When the aqueous cleavage of the Si-O bond of Si(OH)3-OSiH3 (a cluster model of SiO2) by HF with HCl (3 further explicit waters, etchant at 1 mol/L, its parts already together, associative path) is calculated with DLPNO-CCSD(T)/CBS//B3LYP-D4 plus ωB97M-V/SMD solvation (remark: this method missed its lab check), the Gibbs energy of activation at 25 °C taken as the largest increase from the reactants or any preceding minimum is 61.8 kJ/mol and the per-bond log10 TST rate (rate in s⁻¹) for 1 M preassociated etchant at T = 25 °C is 2.0.
We ran DLPNO-CCSD(T)/CBS//B3LYP-D4 plus ωB97M-V/SMD solvation on the aqueous cleavage of the Si-O bond of Si(OH)2-O in the ring Si(OH)2O(SiH2O) (a cluster model of strained SiO2) by HF with H3O⁺ (3 extra explicit H2O, [preassociated etchant] = 1 M, associative alternative to the lowest-energy path found) (remark: this method missed its lab check; a structure keeps a stray imaginary mode) and found that its Gibbs energy of activation at 25 °C taken as the largest increase from the reactants or any preceding minimum is 44.1 kJ/mol.
When the aqueous oxidation of the Si-H bond of Si(NH2)3-H (a cluster model of hydrogen-rich nitride or polysilazane) by HO2⁻ (extra explicit H2O: 3, etchant: 1 mol/L, reaction type: multistep oxidation) is calculated with ωB97M-V/C-PCM//B3LYP-D4 (remark: this method missed its lab check; probably too high, as this functional overestimates saddles with a long O-O bond), the Gibbs energy of activation at 25 °C taken as the largest increase from the reactants or any preceding minimum is 67.7 kJ/mol and the base-10 logarithm of the per-bond Eyring rate in s⁻¹ at 25 °C and an etchant concentration of 1 mol L⁻¹ is 0.9.
We ran LC-ωPBE-D3(BJ)/SMD//B3LYP-D4 on aqueous-phase silicon–oxygen bond cleavage by HF with participation of H$_3$O⁺ in hydrogen silsesquioxane modeled as the SiH$_2$(OH)–OSiH$_3$ cluster (3 additional explicit water molecules, 1 M preassociated etchant, associative pathway) (remark: this method missed its lab check) and found that its Gibbs energy of activation at 25 °C taken as the largest increase from the reactants or any preceding minimum is 60.7 kJ/mol and its per-bond log10 TST rate (rate in s⁻¹) for 1 M preassociated etchant at T = 25 °C is 2.2.
When hydrolytic cleavage of the silicon–carbon bond in Si(OH)F$_2$-CH$_2$SiH$_3$ (a molecular model for SiC or SiCO) by liquid water (+3 explicit H2O, pure H2O, associative, not the lowest path found) is calculated with LC-ωPBE-D3(BJ)/SMD//B3LYP-D4 (remark: this method missed its lab check), the Gibbs energy of activation at 25 °C taken as the largest increase from the reactants or any preceding minimum is 160.6 kJ/mol.
We ran r2SCAN-D4/SMD//B3LYP-D4 on the aqueous oxidation of the Si-H bond of Si(OSiH3)3-H (a cluster model of silicon's native oxide) by H2O2 with F⁻ (3 extra explicit H2O, preassociated etchant at 1 mol/L, multistep oxidation) (remark: this method missed its lab check) and found that its Gibbs energy of activation at 25 °C taken as the largest increase from the reactants or any preceding minimum is 52.1 kJ/mol and its per-bond log10 TST rate (rate in s⁻¹) for 1 M preassociated etchant at T = 25 °C is 3.7.
We ran ωB97M-V/C-PCM//B3LYP-D4 on the aqueous cleavage of the B-O bond of B(OH)F-OSi(OH)3 (a cluster model of borosilicate glass) by OH⁻ (3 further explicit waters, etchant at 1 mol/L, an alternative to the lowest path found, associative path) (remark: this method missed its lab check) and found that its Gibbs energy of activation at 25 °C taken as the largest increase from the reactants or any preceding minimum is 78.8 kJ/mol.
We ran ωB97M-V/C-PCM//B3LYP-D4 on the aqueous cleavage of the Si-N bond of Si(NHSiH3)3-NH2 (a cluster model of silicon nitride) by water (helped by H2PO4⁻) (3 further explicit waters, etchant at 1 mol/L, an alternative to the lowest path found, associative path) (remark: this method missed its lab check; ωB97M-V's Si-N barriers are far below those from measured etch rates) and found that its Gibbs energy of activation at 25 °C taken as the largest increase from the reactants or any preceding minimum is 72.4 kJ/mol.
We ran r2SCAN-D4/SMD//B3LYP-D4 on B–O cleavage of [B(OH)F$_2$-OSiH$_3$]⁻(aq) by HF$_2$⁻(aq) (borosilicate glass cluster model) (3 additional explicit water molecules, 1 M etchant, dissociative pathway) (remark: this method missed its lab check; continuum solvation is poor at so high a charge; rough, as its top isn't a saddle) and found that its Gibbs energy of activation at 25 °C taken as the largest increase from the reactants or any preceding minimum is 77.6 kJ/mol and its base-10 logarithm of the per-bond Eyring rate in s⁻¹ at 25 °C and an etchant concentration of 1 mol L⁻¹ is -0.8.
We ran LC-ωPBE-D3(BJ)/SMD//B3LYP-D4 on Si–N bond rupture upon HCl attack on the silicon nitride model compound Si(NH$_2$)$_2$(OH)-NHSiH$_3$ in aqueous media (3 additional explicit water molecules, 1 M preassociated etchant, associative pathway) (remark: this method missed its lab check; probably overstates the barrier, as another protonated group would leave first; ωB97M-V's Si-N barriers are far below those from measured etch rates) and found that its Gibbs energy of activation at 25 °C taken as the largest increase from the reactants or any preceding minimum is 103.9 kJ/mol and its per-bond log10 TST rate (rate in s⁻¹) for 1 M preassociated etchant at T = 25 °C is -5.4.
When the aqueous cleavage of the Hf-O bond of Hf(OH)3-OY(OH)2(H2O) (a cluster model of doped or mixed HfO2) by HF with H3O⁺ (extra explicit H2O: 3, etchant: 1 mol/L, preassociated, pathway: metal binds incoming ligand first) is calculated with ωB97M-V/SMD//B3LYP-D4 (remark: this method missed its lab check; the metal has fewer neighbors than in many solids, so may react far more easily than its film; the metal may hold too few waters; ωB97M-V's barriers on metals are below measured ones; forms with a further bridge, which can be much lower, were left out), the Gibbs energy of activation at 25 °C taken as the largest increase from the reactants or any preceding minimum is 49.4 kJ/mol and the per-bond log10 TST rate (rate in s⁻¹) for 1 M preassociated etchant at T = 25 °C is 4.1.
We ran ωB97M-V/C-PCM//B3LYP-D4 on H$_3$PO$_4$ attack on an In(OH)$_2$(H$_2$O)-NHIn(OH)$_2$(H$_2$O) cluster representing InN with In–N bond rupture in aqueous medium (3 additional explicit water molecules, 1 M etchant, pathway in which the metal first binds the incoming group) (remark: this method missed its lab check; the metal has fewer neighbors than in many solids, so may react far more easily than its film; the metal may hold too few waters; ωB97M-V's barriers on metals are below measured ones; forms with a further bridge, which can be much lower, were left out) and found that its Gibbs energy of activation at 25 °C taken as the largest increase from the reactants or any preceding minimum is 82.9 kJ/mol and its base-10 logarithm of the per-bond Eyring rate in s⁻¹ at 25 °C and an etchant concentration of 1 mol L⁻¹ is -1.7.
When the aqueous cleavage of the Si-O bond of SiH(OH)2-OSiH3 (a cluster model of hydrogen silsesquioxane) by acid hydrolysis with H3O⁺ (3 additional explicit H₂O, etchant at 1 mol L⁻¹, associative reaction path) is calculated with DLPNO-CCSD(T)/CBS//B3LYP-D4 plus ωB97M-V/SMD solvation (remark: this method missed its lab check; probably too high, as the hydronium must stay beside the bond), the Gibbs energy of activation at 25 °C taken as the largest increase from the reactants or any preceding minimum is 89.4 kJ/mol and the base-10 logarithm of the per-bond Eyring rate in s⁻¹ at 25 °C and an etchant concentration of 1 mol L⁻¹ is -2.9.
When neutral Si–Sn bond hydrolysis in SiF$_3$–SnH$_3$ (SiGeSn cluster model) in water (extra explicit H2O: 3, medium: pure water, mechanism: associative) is calculated with ωB97M-V/SMD//B3LYP-D4 (remark: this method missed its lab check), the Gibbs energy of activation at 25 °C taken as the largest increase from the reactants or any preceding minimum is 55.2 kJ/mol and the log10 of the Eyring rate constant per bond (s⁻¹) in pure water at 25 °C is 3.1.
We ran ωB97M-V/C-PCM//B3LYP-D4 on the aqueous cleavage of the Sn-O bond of Sn(OH)3-OGa(OH)2(H2O) (a cluster model of an oxide of In, Ga, Zn or Sn, such as IGZO or ITO) by H3PO4 (3 further explicit waters, etchant at 1 mol/L, a path on which the metal first binds the new group) (remark: this method missed its lab check; rough, as its top isn't a saddle; the metal has fewer neighbors than in many solids, so may react far more easily than its film; the metal may hold too few waters; ωB97M-V's barriers on metals are below measured ones; forms with a further bridge, which can be much lower, were left out) and found that its Gibbs energy of activation at 25 °C taken as the largest increase from the reactants or any preceding minimum is 92.0 kJ/mol and its base-10 logarithm of the per-bond Eyring rate in s⁻¹ at 25 °C and an etchant concentration of 1 mol L⁻¹ is -3.3.
We ran PBE0-D3(BJ)/SMD//B3LYP-D4 on hydrolytic cleavage of the silicon–nitrogen bond of the SiCN model compound Si(CH$_3$)$_3$-NHSiH$_3$ facilitated by aqueous H$_3$PO$_4$ (3 additional explicit water molecules, 1 M etchant, direct pathway without adduct formation) (remark: this method missed its lab check; ωB97M-V's Si-N barriers are far below those from measured etch rates) and found that its Gibbs energy of activation at 25 °C taken as the largest increase from the reactants or any preceding minimum is 50.5 kJ/mol and its base-10 logarithm of the per-bond Eyring rate in s⁻¹ at 25 °C and an etchant concentration of 1 mol L⁻¹ is 3.9.